LDA (CP2K, on a learned potential's structure) predicts that the Ru bicrystal boundary on (11-21) has a specific resistance of 0.4116 fΩ m². kinetic Monte Carlo on BEEF-vdW (Quantum ESPRESSO) predicts that chemisorbed O on 1 ML Pd/Au(111) after dosing 3 L of O2 at 350 K has an oxygen coverage of 0.005 ML. the mean of r2SCAN and BEEF-vdW gives O2 on Ir(111) at -1.8% strain, with oxygen at 3/4 ML a O2 dissociation barrier of 1.2 eV, a O2 dissociative adsorption energy of 0.462 eV and a work function before O2 arrives of 6.48 eV. PET-MAD (a learned potential) predicts that O2 on Co(0001), bare has a O2 dissociation barrier of 0.00 eV and a O2 dissociative adsorption energy of -8.02 eV. PET-MAD (a learned potential) gives Si hopping along Si³⁺-O-Si⁴⁺ at a Si(111)/SiO2 interface, model A (across 2: Si-O-Si 122°) a formation energy relative to the atom in crystalline Si of 1.45 eV and an energy change in the hop of 0.485 eV. LDA (SIESTA, on a learned potential's structure, single-ζ) predicts that the C-doped Mo Σ3(112) grain boundary (interstitial sites 1 and 2 both occupied) has a specific resistance of 1.928 fΩ m². PET-MAD (a learned potential) gives oxygen on a +2% strained thorium (111) surface with a layer of zirconium just beneath the top atomic layer a O adsorption energy at 1/4 ML of -6.77 eV, a O adsorption energy from 1/4 to 1/2 ML of -6.75 eV, a O adsorption energy from 1/2 to 1 ML of -6.44 eV and a upright O vibration at 1/4 ML of 378 cm⁻¹. r2SCAN (our DFT code) gives O2 on Pd(111) with 1/4 ML O* a O2 dissociation barrier of 0.56 eV, a O2 dissociative adsorption energy of -1.34 eV and a work function before O2 arrives of 5.79 eV. r²SCAN predicts that the Sn-doped a-Mo0.33Si0.67/Si contact (sample 3, dopant on Si site 1 in plane 4, with 4 Si neighbors) has a volume added by the dopant of 6.63 Å³, an energy left once the dopant is taken out of 0.00098 eV and a volume change left once the dopant is taken out, in size of 0.44 Å³. BEEF-vdW (VASP) predicts that the monolayer Fe/W(110) surface with adsorbed oxygen has a O adsorption energy at 1/4 ML of -3.32 eV and a upright O vibration at 1/4 ML of 421 cm⁻¹. r2SCAN (CP2K, on a learned potential's structure) predicts that one boron atom moving along the Si⁰–Si⁺¹–O pathway (entry 27, with a 2.35 Å Si–Si bond and a 141° Si–O–Si angle) at the model A interface between (001) silicon and SiO2 in a system of charge +1 has a formation energy relative to the atom in crystalline Si and a host with the same charge of 2.36 eV and a migration barrier of 1.12 eV. PET-MAD (a learned potential) predicts that O/Pt(1 ML)/Ir/Ti(0001) has a O adsorption energy at 1/4 ML of -2.49 eV, a O adsorption energy from 1/4 to 1/2 ML of -1.85 eV, a O adsorption energy from 1/2 to 1 ML of -0.545 eV and a upright O vibration at 1/4 ML of 346 cm⁻¹. PET-MAD (a learned potential, grain ang: 16, relaxed ang: 11) gives the Ru (10-11) GB + 2 O (interstitial, sites 2 and 3) a segregation energy per defect of -1.67 eV, a boundary energy of -3.66 J/m² and an excess volume of 1.37 Å. PET-MAD (a learned potential) gives P hopping along Si²⁺-O-Si⁴⁺ at a Si(001)/SiO2 interface, model B (across 29: Si-O-Si 160°) with charge +1 an energy change in the hop of 0.452 eV and a migration barrier of 1.10 eV. r2SCAN (CP2K, on a learned potential's structure) gives a Σ3(111) GB in pure Cu a specific resistance of 0.02614 fΩ m². HSE06 gives Si hopping along CH2(for O)-Si⁴⁺-O at a Si(001)/SiO2 interface, model A (around 7: Si-O-Si 131° and 134°) a formation energy relative to the atom in crystalline Si of 4.79 eV, an energy change in the hop of -1.34 eV and a migration barrier of 0.885 eV. r2SCAN (VASP, relaxed) predicts that the B-doped a-Ti0.50Si0.50/Si contact (sample 14, dopant on Si site 1 in plane 4, with 4 Si neighbors) has a segregation energy from the bulk of -0.732 eV, a shift of the electron barrier of 0.630 eV and a volume added by the dopant of -4.80 Å³. LDA (SIESTA, on a learned potential's structure, single-ζ) gives a Σ3(111) grain boundary in Mo with S in hole 3 a specific resistance of 1.149 fΩ m². r2SCAN (VASP, relaxed) gives the aluminum impurity occupying silicon site 3 in plane 5, surrounded by 4 Si, at an amorphous Ti0.50Si0.50 contact on silicon (wide sample 3) a segregation energy from the bulk of -0.718 eV, a shift of the electron barrier of 0.384 eV and a volume added by the dopant of 3.29 Å³. PET-MAD (a learned potential) gives O2 on O/V(110) (3/8 ML O*, adjacent to the pair) a O2 dissociation barrier of 0.00 eV and a O2 dissociative adsorption energy of -10.5 eV. PET-MAD (a learned potential) gives Si hopping along Si⁰-C(for Si³⁺)-O at a Si(110)/SiO2 interface, model G (entry 7: Si-Si 2.42 Å, Si-O-Si 128°) at -9.0% strain a formation energy relative to the atom in crystalline Si of 2.84 eV and an energy change in the hop of -1.56 eV. r2SCAN (VASP, four layers) predicts that oxygen on the (111) face of silver subjected to +5% strain has a O adsorption energy at 1/4 ML of -0.757 eV, a O adsorption energy from 1/4 to 1/2 ML of 0.223 eV, a change in work function at 1/4 ML of 1.04 eV and a upright O vibration at 1/4 ML of 309 cm⁻¹. r2SCAN (VASP) gives the monolayer Co/Cu(111) surface with adsorbed oxygen a O adsorption energy at 1/4 ML of -3.15 eV, a O adsorption energy from 1/4 to 1/2 ML of -2.06 eV, a change in work function at 1/4 ML of 0.11 eV and a upright O vibration at 1/4 ML of 486 cm⁻¹. PET-MAD (a learned potential) gives Be hop in a-SiO2 (model E, site 50, O–Si⁴⁺–O pathway, θ(Si–O–Si) = 125°, 131°) a formation energy relative to the atom in crystalline Si of 0.913 eV and a migration barrier of 1.26 eV. PET-MAD (a learned potential) predicts that a Σ17(410) boundary in copper containing S in interstitial void 1 and missing both its loosely packed atom and its tightly packed atom has a segregation energy per defect of -0.705 eV and an excess volume of 1.25 Å. PET-MAD (a learned potential) gives a Σ3(112) GB in Mo with O segregated to the small-volume substitutional site a segregation energy per defect of -2.14 eV, a boundary energy of -2.22 J/m² and an excess volume of 0.487 Å. PET-MAD (a learned potential) gives oxygen on the (111) face of rhodium subjected to +0.7% strain a O adsorption energy at 1/4 ML of -3.00 eV, a O adsorption energy from 1/4 to 1/2 ML of -2.46 eV, a O adsorption energy from 1/2 to 1 ML of -1.42 eV and a upright O vibration at 1/4 ML of 507 cm⁻¹. PET-MAD (a learned potential) gives the Cl-doped Mo Σ3(112) GB (substitution at the open site) a segregation energy per defect of -1.72 eV, a boundary energy of -1.67 J/m² and an excess volume of 1.15 Å. HSE06 with spin–orbit coupling gives a substitutional tin impurity at the amorphous-Zr0.50Si0.50-on-Si contact (sample 2, atomic plane 2, Si site 2, first shell of 1 Zr and 4 Si) a segregation energy from the bulk of -0.305 eV and a shift of the electron barrier of 0.0158 eV. PET-MAD (a learned potential) predicts that a Σ3(112) grain boundary in W with H in hole 1 and H in hole 3 has a segregation energy per defect of -0.554 eV, a boundary energy of -0.712 J/m² and an excess volume of 0.357 Å. LDA (CP2K, on a learned potential's structure) gives Mo grain boundary (Σ5, twist, (100)) a specific resistance of 1.202 fΩ m². LDA (CP2K, unrelaxed, minimal basis) gives a Σ19(331) grain boundary in Ir with Si in hole 1 a specific resistance of 0.496 fΩ m².